Calculated properties

Within r2SCAN-D4/SMD//B3LYP-D4, the formation of H₂O and SiH₂(OH)(OSiH₂OH) from H₂O₂ and SiH₂(OH)(SiH₂OH) in aqueous solution (1 M undissociated species in pure water, implicit solvent only) (remark: checked against only a few measurements) is found to have a G(products) − G(reactants) at 25 °C of -560.0 kJ mol⁻¹.